Simulation summary

[the RPA on two polymorphs (on r²SCAN's orbitals)] C54 TiSi2 [Fddd]: ΔE_RPA (this structure minus the other) = 6 meV/atom
[AMSET without the carriers' screening of phonons (r²SCAN's bands fitted to HSE06's, with spin-orbit coupling)] cinnabar-type HgTe, temperature: 300, bands: hse06, carriers: holes, doping: 19: Seebeck coefficient calculated with AMSET at room temperature and a hole concentration of 10¹⁹ cm⁻³ = 368 μV/K, p-type PF_max (AMSET, 300 K) = 6.9 μW/(cm K²), p-type PF_max (AMSET, best axis, 300 K) = 7.7 μW/(cm K²), thermoelectric power factor (PF) anisotropy ratio, best/worst axis, with hole doping optimized for the best axis (AMSET, T = 300 K) = 1.5, peak p-type ZT at room temperature with an assumed lattice thermal conductivity = 0.18
[DFT (r2SCAN)] KNbS2 [P63/mmc], (0001) face: surface energy σ = 0.56 J m-2
[Boltzmann equation in r²SCAN] ZnGa2GeN4 [Pmn21], temperature: 300, grain: 20: average κL at room temperature (BTE, r2SCAN) = 90.22 W/mK, lowest directional κL at room temperature (r2SCAN, phonon BTE) = 88.19 W/mK, highest-to-lowest directional ratio of lattice thermal conductivity κl at room temperature obtained by solving the BTE with r2SCAN force constants = 1.06, mean relative phonon linewidth at room temperature (BTE, r2SCAN) = 0.45 %, fraction of the phonon thermal conductivity carried by interband tunneling at room temperature (r2SCAN BTE) = 0.25 %, direction-averaged κL (r2SCAN, 300 K, 20 nm grains) = 9.6 W/mK
[hybrid DFT (HSE06)] YScTe2SeS [P1]: computed VBM–CBM gap = 0.62 eV
[r²SCAN+rVV10] Ag3AsSe4 [Pmn21]: V/N = 24.6 Å3/atom
[DFT (r2SCAN)] Sc4AlB6 [Cmmm], (010) surface: surface energy σ = 1.58 J m-2
[DFT (r2SCAN)] GaSiPN4 [R-3], (10-11) face: surface energy σ = 2.44 J m-2
[Boltzmann equation in r²SCAN, with Co's mass set to 27] CoBO3 [R-3c], temperature: 300, grain: 20, mass of: Co, mass: 27.0: mean LTC at room temperature and 20 nm grain size from BTE calculations with the r2SCAN meta-GGA after changing one element's atomic mass = 21.34 W/mK
[G0W0 from r²SCAN] KAcTe2 [R-3m], start: r²SCAN: minimum direct gap from r²SCAN-based G₀W₀ = 3.70 eV, difference between the direct and fundamental band gaps (G0W0 from r2SCAN) = 0.48 eV
[DFT (r2SCAN)] SiAs2Se4 [Pccm]: reflectance difference between polarizations at 633 nm = 64 points
[DFT (r2SCAN)] In3S4 [Cmmm], (110) surface: surface energy σ = 0.21 J m-2
[r²SCAN+U] Bi2MnHfO6 [R3]: V/N = 14.1 Å3/atom
[optB86b-vdW] Mg2N [R-3m]: magnetic moment per atom = 0.00 μB per atom
[DFT (r2SCAN)] Sr2RhVO6 [I4/m]: heat of formation = -2.52 eV atom⁻¹
[DFT (r2SCAN)] WB [Pnma]: heat of formation = -0.34 eV atom⁻¹; vs experiment: WB (tetragonal, I41/amd): formation enthalpy -66.1 kJ/mol (298 K)
[DFT (r2SCAN)] PbW2O6 [Fm-3m]: heat of formation = -2.04 eV atom⁻¹
[DFT (r2SCAN)] HfNb5Mo6 [P-3m1]: r2SCAN electron-phonon resistivity at room temperature in the lowest-resistivity direction = 8.03 micro-ohm cm, resistivity anisotropy ρ_max/ρ_min (r2SCAN) = 1.13, phonon-limited resistivity at 77 K from the Ziman formula (r2SCAN) = 1.11 micro-ohm cm, r2SCAN phonon-limited TCR at room temperature = 0.370 % per K, τ_Drude (300 K, r2SCAN) = 11.7 fs, intraband plasma energy at the r2SCAN level = 7.08 eV
[r²SCAN+rVV10] KPbO3 [Pm-3m]: ωp,a = 2.74 eV, plasma frequency along the b axis = 2.74 eV, plasma frequency along the c axis = 2.74 eV, highest Drude plasma frequency along any direction = 2.74 eV
[r²SCAN+U] PtTiO4 [Cmmm], temperature: 300: lattice thermal conductivity along the c axis at room temperature (BTE, r2SCAN+U) = 44.97 W/mK
[r²SCAN+U] MgNiO2 [P4/nmm]: mean free path at which the normalized cumulative κph reaches 0.5 at room temperature in r²SCAN+U BTE calculations = 123.7 nm, four-phonon scattering fraction for heat-carrying modes at room temperature from the Boltzmann transport equation with r2SCAN+U = 5.5 %
[DFT (r2SCAN)] DyMg2Zn [F-43m] (remark: 4f moments left out): magnetic moment per atom = 0.00 μB per atom
[DFT (r2SCAN)] LiAlSi [Cmmm]: ρ = 1.55 g/cc, energy above the convex hull of competing phases = 429 meV/atom, cohesion energy = 3.10 eV atom⁻¹, total density of states (TDOS) at EF = 0.20 per eV per atom
[revTPSS] Y2InSi2 [P4/mbm]: heat of formation = -0.80 eV atom⁻¹